Computed values

crystal & symmetry & method & density of states N(E) averaged over approximately EF ± 0.2 eV [states/eV per atom] \\
\hline
AuPbO2 & P63/mmc & MS2 & 0.360 \\